Computed values

Within MACE-MPA-0 (machine-learned potential), InAlB₂As₄ [I4̄2m, no. 121] is found to have an E_form of 0.05 eV atom⁻¹.
LaZr₂Pb [Cmcm, no. 63] (at the lattice parameters of LaZr₂Sn) was studied in HSE06, where its DOS near E_F (about ±0.2 eV) equals 0.615 states/eV per atom.
nitrosyl bromide [Pnma, no. 62] was studied in DSH, where its calculated minimum direct energy gap equals 2.376 eV.
Cd₃SbBr₃ [Pm, no. 6] (at the lattice parameters of Cd₃SbI₃) was studied in B3LYP, where its calculated VBM–CBM gap equals 1.53 eV.